When SrZn(SeO<sub>3</sub>)<sub>2</sub> (P2<sub>1</sub>/c, monoclinic) is calculated with r2SCAN + SOC, the valence-band spin splitting Δ<sub>v</sub> is 0.00 meV, the spin-splitting parameter α of the valence band is 0.00 eV Å, the conduction-band spin splitting is 0.00 meV and the spin-splitting coefficient α<sub>CB</sub> is 0.00 eV Å.

We ran r2SCAN + SOC on Sr<sub>2</sub>YPaAs<sub>4</sub> (P2/m, monoclinic) and found that its valence-band spin splitting Δ<sub>v</sub> is 0.00 meV, its spin-splitting parameter α of the valence band is 0.00 eV Å, its conduction-band spin splitting is 0.00 meV and its spin-splitting coefficient α<sub>CB</sub> is 0.00 eV Å.

When CuMg<sub>30</sub>AlO<sub>32</sub> (P4/mmm, tetragonal) is calculated with r2SCAN + SOC, the valence-band spin splitting Δ<sub>v</sub> is 0.00 meV, the spin-splitting parameter α of the valence band is 0.00 eV Å, the conduction-band spin splitting is 0.00 meV and the spin-splitting coefficient α<sub>CB</sub> is 0.00 eV Å.

We ran r2SCAN + SOC on dirhodium trioxide (R-3c, rhombohedral) and found that its valence-band spin splitting Δ<sub>v</sub> is 0.00 meV, its spin-splitting parameter α of the valence band is 0.00 eV Å, its conduction-band spin splitting is 0.00 meV and its spin-splitting coefficient α<sub>CB</sub> is 0.00 eV Å.